Simulation summary

| Compound | Space group | System | Method | Remark | Result |
|---|---|---|---|---|---|
| non-polar Pbcn phase of Hf0.5Zr0.5O2 with 12.5% of the cations replaced by Ga and 12.5% by Nb | - | fully relaxed, single Hf12Zr12Ga4Nb4O64 SQS | DFT-PBEsol | not checked against measurements | total energy relative to the ferroelectric orthorhombic phase (Pca21) 25.3 meV per formula unit |
| TiN(100) + 16.8 H/nm² (adsorbed on the bare surface) | - | reaction 1/2 H2(g) → H(surface), in-plane supercell area: 0.71 nm2 | RPBE//r²SCAN+rVV10 | not checked against measurements; a rebuilt layer, which a real surface needn't reach | mean ΔE_rxn from zero up to this coverage 0.12 eV; mean reaction energy between 11.2 nm⁻² and this coverage 0.09 eV |
| gas-phase dissociative ionization e⁻ + Sb(NMe2) → Sb⁺ + NMe2 + 2 e⁻ | - | - | CCSD(T)//ωB97X-D3(BJ) | not checked against measurements; a ground state's spin is unsure; an atom's spin-orbit lowering may be too small | thermochemical threshold at 0 K 10.50 eV |
| baddeleyite-type HfO2 | - | Si atom occupying a Hf lattice site paired with an O self-interstitial, charge -1, spin 1/2, about C1 symmetry, nucleus: Hf with 7 O at 2.04 to 2.27 Å, 2.14 Å from the atom with the most spin | DD-PBE0 on HSE06 geometries | this charge is never the stable one; the isotropic part lacks core polarization | ¹⁷⁷Hf isotropic hyperfine parameter a_iso -8.61 MHz; b(¹⁷⁷Hf) in A∥ = a + 2b -0.53 MHz |
| gas-phase reaction SiI3N(CH3)2 → CH3NCH2 + SiHI3 | - | - | PBE0-D3(BJ) | not checked against measurements | enthalpy change for the reaction at 298 K 172.5 kJ/mol; ΔS at 298 K and 1 bar 166 J/(mol K) |
| N on O's site in a stack of amorphous HfO2 between Ti3AlC(001) electrodes | - | 1.6 Å from the electrode's outer plane at interface 1, at a site bonded to 1 Al + 2 Hf, 7.2×10¹³ per cm² | DFT-PBEsol | one site in one model; the oxide holds a little charge at the Fermi level; only its sign was checked against measurements | ΔΦB,n (> 0 when the effective work function increases) 0.08 eV |
| bare RuAl(110) | - | surface Ru atom (bonded to 6 Al and 4 Ru, and to O of the adsorbate; 0.1 Å above the adsorbate-free surface's top heavy atom) beside intact adsorbed WOCl4, coverage 1.00 per nm² | r²SCAN ΔSCF on r²SCAN+rVV10 geometries | its lab check passed, but had no case like this; at best metastable, as a reacted form is lower | ΔBE(Ru 3d5/2) vs. the substrate peak 0.03 eV; Ru 3d5/2 core-level shift excluding final-state screening, relative to the same line of the substrate 0.16 eV; Ru 3d5/2 core-level shift from the substrate line (final-state part only) -0.13 eV |
| a free-standing (0001) film of 6 cation layers cut from wurtzite (P63mc) AlN | - | 2×2 cell, with 2 × (F⁻ added on the positive face and H⁺ added on the negative face) per 33 Å² cell | r²SCAN on r²SCAN+rVV10 geometries | not checked against measurements; includes the effect of the field from its faces' net charge | slab energy in excess of the bulk crystal and free HF at 0 K, divided by the total area of both surfaces 0.788 J/m^2; energy above the bulk hexagonal wurtzite phase (P63mc) plus free HF at 0 K 136.6 meV per cation; E(products) − E(reactants) per pair of charges put on the faces when the bare slab takes up HF -6.329 eV |
| antipolar orthorhombic (Pbca) HfO2 with uncompensated vacancies on 3.12% of the O sites | - | stress-free, Hf32O62 cell | r²SCAN+rVV10 | not checked against measurements | shortest pseudocubic lattice parameter 4.989 Å; bpc (apc ≤ bpc ≤ cpc) 5.027 Å; maximum pseudocubic lattice parameter 5.221 Å |
| an O vacancy in amorphous In-Ga-Zn oxide (In:Ga:Zn = 2:1:3) | - | 162-atom sample no. 4 | DD-PBE0 + transition-state theory with r²SCAN prefactors | a learned potential made the glass; not checked against measurements; corrected for the glass's own relaxation | log10 of the defect diffusion coefficient in cm²/s for charge state +2 at 100 °C -22.6; log10 of the defect diffusion coefficient in cm²/s for charge state +2 at 200 °C -17.9; log10 of the defect diffusion coefficient in cm²/s for charge state +2 at 300 °C -14.9; log10 of the defect diffusion coefficient in cm²/s for charge state +2 at 400 °C -12.9 |
| hexagonal GaN | - | Mn atom occupying a Ga lattice site, total magnetic moment 3 μB for q = +1 and 4 μB for q = 0 | DFT-HSE06 | - | (+/0) level relative to the valence band maximum 0.87 eV; (+/0) level's depth below the conduction band minimum 2.34 eV |
| SiHOC(CH3)(CHC(CH3)(O))/Ni(111) | - | - | r²SCAN+rVV10//rev-vdW-DF2 | the same calculation in rev-vdW-DF2 missed its lab check | reaction energy of formation from gaseous CH4, H2O, SiH4 and H2 2.96 eV |
| ZrO2:Y (Pca2₁, 6.25% cation-site substitution, 1.56% of O sites vacant for charge balance) | - | (111) film, -3% biaxial strain, one Zr30Y2O63 SQS, lowest-barrier unconstrained switching path found, 32 f.u. | HSE06 on r²SCAN+rVV10 geometries | not checked against measurements; the path passes a structure below both polar states | energy barrier for polarization reversal 13.5 meV per formula unit |
| Hf0.5Zr0.5O2:Al (Pca2₁, 6.25% cation-site substitution, 1.56% of O sites vacant for charge balance) | - | (001)-oriented film, ε = -3% (biaxial), one Hf15Zr15Al2O63 special quasirandom structure, monodomain, x1 along the long cell axis, x3 along P referenced to fluorite | r²SCAN+rVV10 | not checked against measurements | piezoelectric strain coefficient d33,f of a clamped thin film, normal to the film plane -0.51 pm/V |
| low-density a-InGaZnO4 (ρ = 4.75 g/cm³) | - | O atom (bonded to 1 In, 1 Ga and 1 Zn; 2.78 Å from the defect) at interstitial H (charge -1; as H on metal; nearest metals Zn at 1.7 Å, In at 1.8 Å, Zn at 2.9 Å, In at 3.2 Å and Ga at 3.3 Å) | HSE06 on r²SCAN geometries | such values missed their lab check; a learned potential made the glass; usually not the lowest form at this charge | oxygen-17 quadrupolar coupling C_Q 5.03 MHz |
| gaseous CF3CF | - | - | ωB97M-V//ωB97X-D3(BJ) | not checked against measurements | adiabatic IP 10.37 eV |
| zinc blende Ga0.75Sc0.25N with Lu on 8.33% of the cation sites | - | stress-free, one quasi-random Ga32Sc12Lu4N48 cell | DFT-PBEsol | the same calculation in HSE06 missed its lab check | theoretical band gap (counting any defect levels) 2.28 eV |
| hydroxylated α-Al2O3(0001), with 15.3 bridging OH per nm² | - | O atom (in C6H15O3Si; bonded to C and Si; accepting an H bond from O; one of 3 alike) of the adsorbed product of the step O-H* + Si(OEt)4 → O-Si(OEt)3* + EtOH, coverage 0.73 per nm² | PBEsol ΔSCF on r²SCAN+rVV10 geometries | its lab check passed, but had no case like this; the product may have lower forms | O 1s core-level binding energy (CLBE, from the surface's pre-adsorption vacuum level, aligned to one measured peak) 536.93 eV; ΔBE(O 1s) vs. the substrate peak 2.59 eV |
| the gas-phase dissociation MoOBr3⁺ → MoBr3 + O⁺ | - | - | ωB97M-V//ωB97X-D3(BJ) | not checked against measurements | energy change on dissociation at 0 K 11.06 eV |
| W | Im-3m | freestanding nanowire (growth direction [111], diameter 1.65 nm), 37 atoms per unit cell | RPBE on rescaled r²SCAN geometries | not checked against measurements | excess energy with respect to bulk at 0 K 0.795 eV/atom; excess energy per unit nominal surface area at 0 K 3.25 J/m^2 |
| zinc-blende BP | F-43m | interstitial Li | r²SCAN with HSE06 band edges | a lower state may be missing | highest stable defect charge state 1 e; lowest stable charge state 0.00 e |
| chlorine interstitial (Cl_i) in a-In-Ga-Zn-O with In:Ga:Zn = 2:2:1 | - | site with chloride when q = -1, Cl–Zn and Cl–In bond lengths 2.40 and 2.54 Å respectively, n-type limit with EF at the CBM, vs. 1/2 Cl2 | HSE06 (relaxed in HSE06) | a learned potential made the glass; not checked against measurements; one site in one model; includes a lasting rearrangement of the glass | formation energy at charge -1 -0.46 eV |
| t-Te | - | Ta at an interstitial site | r²SCAN+rVV10 with HSE06 band edges | an unsure finite-size correction; a lower state may be missing; a charge may not be stable; this method missed its lab check on levels | ZPL energy for hole capture by the +1 charge state 0.40 eV; relaxation energy E_rel (hole capture, initial charge +1) 0.11 eV; mean phonon energy of the q → q + 1 hole-capture transition with q = +1 12 meV; lower-bound estimate of the Huang–Rhys parameter S for hole trapping in charge state +1 9.2; classical barrier for nonradiative hole capture in charge state +1 0.20 eV; emission bandwidth at room temperature for hole capture by a center of charge +1 0.18 eV |
| dissociation of adsorbed cyclo[CH(SiCl2)CHCHCHCH] into adsorbed Cp and SiCl2 on Si-terminated IrSi(011) (lattice parameters b < a < c) | - | - | RPBE//rev-vdW-DF2 | - | activation barrier relative to the adsorbed reactant 1.09 eV |